Calculated properties

* SrGa2P2 (R-3m): r2SCAN shifted to the HSE06 gap ordinary refractive index at 589 nm 3.66, index of refraction along c at a wavelength of 589 nm 4.04
* ErZrSb (No. 139): r2SCAN (remark: 4f levels left out) theoretical E_gap with SO coupling 0.00 eV
* Sc4PtZn3 (No. 47): r2SCAN number of electrons in occupied 3d states per Sc atom 2.1, normalized first moment of the occupied Sc 3d projected density of states about E_F -1.88 eV, number of electrons in occupied 5d states per Pt atom 9.0, normalized first moment of the occupied Pt 5d projected density of states about E_F -3.81 eV, number of electrons in occupied 3d states per Zn atom 9.9, normalized first moment of the occupied Zn 3d projected density of states about E_F -7.28 eV
* Ho2RhSi3 (P63/mmc): r2SCAN color coordinate L* 76, a* value 1, b* 4, chroma C* 4
* Na4PoSe (P4/mmm): r2SCAN+rVV10 E_form -1.08 eV per atom
* POF (No. 4): r2SCAN+rVV10 formation energy relative to the convex hull 127 meV per atom, cohesive energy per atom 4.46 eV per atom, mass density 2.41 g/cm³
* Y5HgSe4 (No. 87): r2SCAN+rVV10 imaginary part of the interband dielectric function at 3 eV 5.6, imaginary part of the interband dielectric function at 5 eV 5.2
* CaNiIr2Al4 (R-3m): r2SCAN width of the energy range where the principal components of Re ε differ in sign 0.00 eV, mean imaginary dielectric constant ε₂ due to interband transitions at wavelengths of 800 to 2500 nm 27